DFT results

When the reaction O-H* + Ru(chd)(CO)3 → O-Ru(CO)3(chd·H)* (Ru(chd)(CO)3 = tricarbonyl(1,3-cyclohexadiene)ruthenium) on amorphous HfO₂ film surface with an areal OH density of 6.7/nm² (1.19 nm² periodic slab, gas held at 10 Pa) is calculated with transition-state theory on HSE06-D3(BJ)//r2SCAN+rVV10 (remark: r2SCAN+rVV10 missed its lab check on sticking probabilities; a lower path may exist; includes a surface proton's move; one patch of a glass that a learned potential made; the product can fall back, so it assumes a further step that takes 1 s; with estimated vibrations), the common logarithm of the net per-site reaction rate in s⁻¹ at 150 °C, competition from other reactions ignored is -22.1, the common logarithm of the net per-site reaction rate in s⁻¹ at 250 °C, competition from other reactions ignored is -20.4, the common logarithm of the net per-site reaction rate in s⁻¹ at 350 °C, competition from other reactions ignored is -19.4 and the common logarithm of the net per-site reaction rate in s⁻¹ at 450 °C, competition from other reactions ignored is -18.7.